Simulation summary

compound; symmetry; system; functional; remark; result
wurtzite gallium mononitride; P63mc; Ir_i, charge +2, spin 1/2, about Cs symmetry, nucleus: Ir with 3 N at 1.74 to 2.18 Å and 4 Ga at 2.33 to 2.73 Å, part of the defect and with the most spin; DD-PBE0 on HSE06 geometries; this charge is never the stable one; ∫(ρ↑ − ρ↓) dV over the atom's Voronoi cell 0.507 electrons
gaseous BCl(OtBu); -; name: (tert-butoxo)chloroboron; binary-encounter-Bethe (BEB) theory on G0W0 levels//ωB97X-D3(BJ); not checked against measurements; "total EI cross section (10 eV) 0.199 Å²; total EI cross section (12 eV) 0.463 Å²; total EI cross section (15 eV) 1.97 Å²; total EI cross section (20 eV) 5.97 Å²; total EI cross section (30 eV) 11.9 Å²; total EI cross section (50 eV) 16.9 Å²"
Si40O40N18C10H14 model of amorphous SiOCN with 11 at.% hydrogen; -; reaction Si-O + CH3OH → Si-OCH3 + H-O of one molecule with one Si-O bond, one representative site, d(Si–O) = 1.6 Å, ∠Si–O–Si = 120°, attacked Si bound to 3 O + 1 C, leaving O to 2 Si; PBE0-D3(BJ) on r2SCAN+rVV10 geometries; the glass is a bond-switching model; "calculated gamma-point energy gap of the simulation cell before exposure to the molecule 6.46 eV; calculated Eg(Γ) of the cell in the reactant complex 6.42 eV"
amorphous oxide of In and Ga in the atomic ratio 1:5; -; "O atom (bonded to 1 In and 2 Ga; to 3 Ga without the defect; 3.14 Å from the defect) at an O vacancy holding one H (charge +1; as H on metal; the missing O was bonded to 1 In and 2 Ga; nearest metals Ga at 1.8 Å, In at 2.3 Å, Ga at 3.0 Å, Ga at 3.6 Å and Ga at 3.7 Å)"; HSE06 on r2SCAN geometries; "such values missed their lab check; a learned potential made the glass; includes a lasting rearrangement of the glass; the sign means little, as η is near 1"; nuclear quadrupole coupling constant C_Q of ¹⁷O 4.64 MHz
amorphous oxide of In and Zn in the atomic ratio 1:1; -; "In atom (bonded to 4 O; 3.92 Å from the defect) at an O vacancy holding one H (charge +1; as H on metal; the missing O was bonded to 3 In; nearest metals In at 1.9 Å, In at 2.3 Å, In at 2.6 Å, Zn at 3.3 Å and Zn at 3.3 Å)"; HSE06 on r2SCAN geometries; "such values missed their lab check, which had only other elements; a learned potential made the glass; includes a lasting rearrangement of the glass"; QCC C_Q for In-115 383 MHz
Si0.5Ge0.5(100), with OH on each dimer's Si and H on its Ge, on alternate sides of the row; -; etch step (*GeH)(*Si)2Si(OH) + HF(g) + HF(g) → (*GeH)(*Si)2SiF + HF(g) + H2O(g) (HF replacing OH, with a second HF as the proton's relay), at the Si that starts bonded to O at 1.66, Si at 2.35, Si at 2.36 and Ge at 2.47 Å, whose 1.66 Å bond breaks, 1.22 nm² cell; transition-state theory on HSE06-D3(BJ)//r2SCAN+rVV10 with a CCSD(T) cluster correction; "r2SCAN+rVV10 missed its lab check on barriers; one random arrangement of the alloy"; "log10 of the elementary-step rate constant in s⁻¹ from the adsorbed state at T = 25 °C -7.6; log10 of the elementary-step rate constant in s⁻¹ from the adsorbed state at T = 250 °C 0.6; log10 of the elementary-step rate constant in s⁻¹ from the adsorbed state at T = 600 °C 5.0"
amorphous In-Ga-Zn oxide (In:Ga:Zn = 1:4:1); -; O atom (bonded to 1 In and 2 Ga at 1.84 to 2.17 Å), defect-free, quenched sample 5; r2SCAN with semicore states; "such values missed their lab check; a learned potential made the glass"; nuclear quadrupole coupling constant C_Q of ¹⁷O 6.23 MHz
dissociation of adsorbed CHCHCHCHCHCH into adsorbed CHCHCHCHCHC and H on Pt(111); -; -; optB88-vdW//rev-vdW-DF2; the same calculation in rev-vdW-DF2 missed its lab check; barrier height from the adsorbed reactant to the transition state 0.82 eV